Formula; Theory; Shortest bond from adsorbate C to surface Mo [Å]; Longest C-C bond length within the adsorbate [Å]
C6H6 adsorbed on Mo(321); rev-vdW-DF2; 2.22; 1.49